Simulation summary

When VPtNi in #187 is calculated with r2SCAN meta-GGA, the cell length a is 4.123 Å, the cell parameter along the c axis is 2.625 Å, the D_calc is 13.10 g/cm3 and the mean NN distance is 2.462 Å.
When CdHgZnSe3 in #44 is calculated with TASK, the reciprocal of the direction-averaged inverse hole effective mass is 0.260 m0.
We ran DFT (PBEsol) on TaW2MoN4 in #38 and found that its resistivity ρ at 300 K is 39.4 μΩ-cm.
When LiBiSSe in #160 is calculated with DFT (PBEsol), the formation energy from the elements is -0.76 eV atom⁻¹.